DFT results

isolated Cu atom adsorbed on Ru(0001) covered by two pseudomorphic Mo overlayers | PBEsol (remark: the same calculation in r2SCAN+rVV10 missed its lab check on metal adatoms; the adatom is partly embedded, or the surface buckles under it; probably depends on the cell's size; the added element's arrangement is assumed) | adsorption energy from the free atom (negative if bound): -3.758 eV
single Ru adatom on the Ta_0.75Pb_0.25 top layer of Ta(110) | RPBE (remark: the same calculation in r2SCAN+rVV10 missed its lab check on metal adatoms; the added element's arrangement is assumed) | adsorption energy from the free atom (negative if bound): -5.749 eV
Ni/Au(111) (single adatom, 3% biaxial compression) | r²SCAN+rVV10 (remark: this method missed its lab check on metal adatoms; the adatom is metastable, as it's lower once it enters or rearranges the surface) | adsorption energy from the free atom (negative if bound): -3.086 eV
single Os adatom on uncoated MgO(100) | HSE06+D3(BJ)//r²SCAN+rVV10 (remark: the same calculation in r2SCAN+rVV10 missed its lab check on metal adatoms; functionals disagree on its spin) | adsorption energy from the free atom (negative if bound): -1.841 eV
single Mn adatom on uncoated TiC(100) | rev-vdW-DF2 (remark: the same calculation in r2SCAN+rVV10 missed its lab check on metal adatoms; functionals disagree on its spin) | adsorption energy from the free atom (negative if bound): -2.134 eV
Al/Mo(110) (single adatom, 1.5% biaxial compression) | RPBE (remark: the same calculation in r2SCAN+rVV10 missed its lab check on metal adatoms) | adsorption energy from the free atom (negative if bound): -3.507 eV
single N adatom on uncoated NiAl(110) | rev-vdW-DF2 (remark: not checked against measurements) | adsorption energy from the free atom (negative if bound): -5.536 eV
hafnium adatom on silver (100) | r²SCAN+rVV10 (remark: this method missed its lab check on metal adatoms) | adsorption energy from the free atom (negative if bound): -3.534 eV
a single Sn adatom on Rh(110) | RPBE (remark: the same calculation in r2SCAN+rVV10 missed its lab check on metal adatoms) | adsorption energy from the free atom (negative if bound): -4.663 eV
single cobalt atom on the TiN(111) surface capped by a full NH monolayer at the lattice sites of the next nitrogen layer | rev-vdW-DF2 (remark: the same calculation in r2SCAN+rVV10 missed its lab check on metal adatoms; the adatom is metastable, as it's lower once it enters or rearranges the surface; it has partly or wholly broken a bond of the surface; an idealized termination) | adsorption energy from the free atom (negative if bound): -3.248 eV
a single Ru adatom on bare rutile TiO2(110) | r²SCAN+rVV10 (remark: this method missed its lab check on metal adatoms; the adatom is metastable, as it's lower once it enters or rearranges the surface; depends on the slab's thickness) | adsorption energy from the free atom (negative if bound): -2.569 eV
single sodium adatom supported on monolayer PtS2 in the 1T phase | HSE06+D3(BJ)//r²SCAN+rVV10 (remark: the same calculation in r2SCAN+rVV10 missed its lab check on metal adatoms; the program warned about an electronic state; may depend on the cell and k-mesh) | adsorption energy from the free atom (negative if bound): -1.814 eV
single Ru adatom on the Cu_0.75W_0.25 top layer of Cu(100) | RPBE (remark: the same calculation in r2SCAN+rVV10 missed its lab check on metal adatoms; a lower site may have been missed; the adatom is metastable, as it's lower once it enters or rearranges the surface; the adatom is partly embedded, or the surface buckles under it; the added element's arrangement is assumed) | adsorption energy from the free atom (negative if bound): -6.083 eV
a single W adatom on Al(111) with Mg in a quarter of its top layer | r²SCAN+rVV10 (remark: this method missed its lab check on metal adatoms; the adatom is metastable, as it's lower once it enters or rearranges the surface; functionals disagree on its spin; the added element's arrangement is assumed) | adsorption energy from the free atom (negative if bound): -4.025 eV
sodium adatom on tungsten (100) | r²SCAN+rVV10 (remark: this method missed its lab check on metal adatoms; the program warned about an electronic state; the slab's magnetism may be an artefact) | adsorption energy from the free atom (negative if bound): -2.225 eV
Pb_1 on monolayer WSe2 | PBEsol (remark: the same calculation in r2SCAN+rVV10 missed its lab check on metal adatoms) | adsorption energy from the free atom (negative if bound): -0.930 eV
single Hf_ad on clean NiSi(010) (standard Pnma setting, b shorter than a and c) | rev-vdW-DF2 (remark: the same calculation in r2SCAN+rVV10 missed its lab check on metal adatoms; a lower site may have been missed; the adatom is metastable, as it's lower once it enters or rearranges the surface; the thin slab distorts; the surface is metastable, as it has a lower form) | adsorption energy from the free atom (negative if bound): -6.828 eV
a single Cr adatom on graphene | rev-vdW-DF2 (remark: the same calculation in r2SCAN+rVV10 missed its lab check on metal adatoms) | adsorption energy from the free atom (negative if bound): -0.424 eV
sulfur adatom on magnesium (0001) | r²SCAN+rVV10 (remark: not checked against measurements) | adsorption energy from the free atom (negative if bound): -5.397 eV
a single Zn adatom on bare monoclinic HfO2(-111) | r²SCAN+rVV10 (remark: this method missed its lab check on metal adatoms) | adsorption energy from the free atom (negative if bound): -0.536 eV
nickel adatom on niobium (110) | r²SCAN+rVV10 (remark: this method missed its lab check on metal adatoms) | adsorption energy from the free atom (negative if bound): -4.487 eV
single N adatom on uncoated GaAs(110) | HSE06+D3(BJ)//r²SCAN+rVV10 (remark: not checked against measurements; the adatom is metastable, as it's lower once it enters or rearranges the surface) | adsorption energy from the free atom (negative if bound): -2.576 eV
phosphorus adatom on palladium (100) | PBEsol (remark: not checked against measurements) | adsorption energy from the free atom (negative if bound): -6.965 eV
Mn/Ir(111) (single adatom, 3% biaxial compression) | RPBE (remark: the same calculation in r2SCAN+rVV10 missed its lab check on metal adatoms) | adsorption energy from the free atom (negative if bound): -3.165 eV
nickel adatom on hafnium (0001) | RPBE (remark: the same calculation in r2SCAN+rVV10 missed its lab check on metal adatoms; the slab's magnetism may be an artefact) | adsorption energy from the free atom (negative if bound): -4.577 eV
single Mg adatom on uncoated AlN(10-10) | PBEsol (remark: the same calculation in r2SCAN+rVV10 missed its lab check on metal adatoms) | adsorption energy from the free atom (negative if bound): -1.438 eV